Calculated properties

When SrTa₂O₆ (space group P4/mmm, No. 123) is calculated with r²SCAN shifted to the HSE06 gap, the onset of direct absorption at 1 per μm is 4.31 eV, the calculated onset above band gap is 0.67 eV, the onset of direct absorption at 10 per μm is 4.93 eV, the direct absorption at 589 nm is 0.00 per μm and the efficiency of an ideal solar cell 0.5 μm thick by direct absorption is 0.0 %.

When C₅H₁₁NO₂ (space group Pnma, No. 62) is calculated with r²SCAN+rVV10 shifted to the HSE06 gap, the onset of direct absorption at 1 per μm is 7.19 eV, the calculated onset above band gap is 0.51 eV, the onset of direct absorption at 10 per μm is 7.41 eV, the direct absorption at 589 nm is 0.00 per μm and the efficiency of an ideal solar cell 0.5 μm thick by direct absorption is 0.0 %.

When NiFe₂(PO₄)₂ (space group P2₁/c, No. 14) is calculated with r²SCAN+U shifted to the HSE06 gap, the onset of direct absorption at 1 per μm is 3.57 eV, the calculated onset above band gap is 0.01 eV, the onset of direct absorption at 10 per μm is 5.64 eV, the direct absorption at 589 nm is 0.00 per μm and the efficiency of an ideal solar cell 0.5 μm thick by direct absorption is 0.7 %.

When C12H12Br2CuN2 (space group C2/c) is calculated with r²SCAN+rVV10 shifted to the HSE06 gap, the onset of direct absorption at 1 per μm is 3.54 eV, the calculated onset above band gap is 0.63 eV, the onset of direct absorption at 10 per μm is 4.85 eV, the direct absorption at 589 nm is 0.00 per μm and the efficiency of an ideal solar cell 0.5 μm thick by direct absorption is 1.3 %.

When SrYAgBr₆ (space group P-31c, No. 163) is calculated with r²SCAN+rVV10 shifted to the HSE06 gap, the onset of direct absorption at 1 per μm is 4.79 eV, the calculated onset above band gap is 0.11 eV, the onset of direct absorption at 10 per μm is 4.95 eV, the direct absorption at 589 nm is 0.00 per μm and the efficiency of an ideal solar cell 0.5 μm thick by direct absorption is 0.0 %.

When Cd5V3O(PO4)6 (space group C2/c) is calculated with r²SCAN+U shifted to the HSE06 gap, the onset of direct absorption at 1 per μm is 3.26 eV, the calculated onset above band gap is 0.01 eV, the onset of direct absorption at 10 per μm is 5.16 eV, the direct absorption at 589 nm is 0.00 per μm and the efficiency of an ideal solar cell 0.5 μm thick by direct absorption is 0.7 %.

When K2Al2As2O7 (space group P-3m1) is calculated with r²SCAN shifted to the HSE06 gap, the onset of direct absorption at 1 per μm is 5.73 eV, the calculated onset above band gap is 0.07 eV, the onset of direct absorption at 10 per μm is 5.84 eV, the direct absorption at 589 nm is 0.00 per μm and the efficiency of an ideal solar cell 0.5 μm thick by direct absorption is 0.0 %.

When Li2Mg[B6O7(OH)6]2·2H2O (space group P-1) is calculated with r²SCAN+rVV10 shifted to the HSE06 gap, the onset of direct absorption at 1 per μm is 8.35 eV, the calculated onset above band gap is 0.39 eV, the onset of direct absorption at 10 per μm is 9.64 eV, the direct absorption at 589 nm is 0.00 per μm and the efficiency of an ideal solar cell 0.5 μm thick by direct absorption is 0.0 %.

We ran r²SCAN shifted to the HSE06 gap on LiSr2Al(CN2)4 (space group C2/c) and found that its onset of direct absorption at 1 per μm is 5.61 eV, its calculated onset above band gap is 0.78 eV, its onset of direct absorption at 10 per μm is 6.03 eV, its direct absorption at 589 nm is 0.00 per μm and its efficiency of an ideal solar cell 0.5 μm thick by direct absorption is 0.0 %.

We ran r²SCAN+rVV10 shifted to the HSE06 gap on C₁₇H₁₂BrFN₂O₂ (space group P-1, No. 2) and found that its onset of direct absorption at 1 per μm is 3.08 eV, its calculated onset above band gap is 0.25 eV, its onset of direct absorption at 10 per μm is 3.08 eV, its direct absorption at 589 nm is 0.00 per μm and its efficiency of an ideal solar cell 0.5 μm thick by direct absorption is 3.2 %.

When BaInF5 (space group C2/c) is calculated with r²SCAN shifted to the HSE06 gap, the onset of direct absorption at 1 per μm is 7.67 eV, the calculated onset above band gap is 0.41 eV, the onset of direct absorption at 10 per μm is 8.18 eV, the direct absorption at 589 nm is 0.00 per μm and the efficiency of an ideal solar cell 0.5 μm thick by direct absorption is 0.0 %.

When RbTlAu₂I₄ (space group I222, No. 23) is calculated with r²SCAN+rVV10 shifted to the HSE06 gap, the onset of direct absorption at 1 per μm is 3.43 eV, the calculated onset above band gap is 0.33 eV, the onset of direct absorption at 10 per μm is 3.50 eV, the direct absorption at 589 nm is 0.00 per μm and the efficiency of an ideal solar cell 0.5 μm thick by direct absorption is 1.4 %.